Calculated properties

We ran r2SCAN on Nb6Tc7Al(01-12) in R-3 and found that its work function Φ is 4.0 eV.

We ran r2SCAN on TiV2Tc2(102) in I4/mmm and found that its work function Φ is 4.1 eV.

When the (001) surface of Y2Ge2SCl in P4/nmm is calculated with r²SCAN+rVV10, the work function Φ is 3.1 eV.

When NaCoGa6(101) in P4/mmm (non-spin-polarized) is calculated with r2SCAN, the work function Φ is 3.6 eV.

When Ta2NiRh2Ir3(111) in P-4m2 (non-spin-polarized) is calculated with r2SCAN, the work function Φ is 4.6 eV.

When BaMgSn(001) in P4/nmm is calculated with PBEsol, the work function Φ is 1.9 eV.

We ran r2SCAN on the (0001) surface of TaNbInC in P63/mmc and found that its work function Φ is 4.0 eV.

We ran r²SCAN+rVV10 on NiIrGa3(11-20) in P3m1 (non-spin-polarized) and found that its work function Φ is 4.9 eV.

When Ta2ReZn(210) in Fm-3m is calculated with PBEsol, the work function Φ is 4.3 eV.

When Ni2Ga3(10-10) in P-3m1 (non-spin-polarized) is calculated with r2SCAN, the work function Φ is 4.6 eV.

When Ru7Cu(0001) in P-3m1 is calculated with r2SCAN, the work function Φ is 4.5 eV.

We ran PBEsol on CsCl-type HfIr(221) and found that its work function Φ is 3.8 eV.

When BiSnNb2S4(100) in P2_1/c is calculated with r²SCAN+rVV10, the work function Φ is 6.2 eV.

We ran r2SCAN on Zr2Ag2Al(211) in P4/mbm and found that its work function Φ is 4.1 eV.

We ran r2SCAN on LiMg2Pd(310) in Fm-3m and found that its work function Φ is 3.2 eV.

We ran r2SCAN on ZrIr(111) in Cmcm and found that its work function Φ is 3.9 eV.

When Pt3BiSb2(190) in Cmcm is calculated with PBEsol, the work function Φ is 4.6 eV.

We ran r²SCAN+rVV10 on the (10-12) surface of Hf2N2Te in P-3m1 and found that its work function Φ is 4.7 eV.

When NiCuZn2(010) in Pmmn (non-spin-polarized) is calculated with r2SCAN, the work function Φ is 4.8 eV.

When the (10-10) surface of PmAl3 in P63/mmc is calculated with r2SCAN, the work function Φ is 3.1 eV.

We ran r2SCAN on TaW4GeB2(001) in I4/mcm and found that its work function Φ is 4.6 eV.

We ran r2SCAN on Y2Mn3Al9(010) in Cmcm and found that its work function Φ is 3.6 eV.

We ran r2SCAN on ZnHf6N3(30-2) in P2_1/m and found that its work function Φ is 3.6 eV.

When Zr6CuAu2(109) in I4/mmm is calculated with r2SCAN, the work function Φ is 3.9 eV.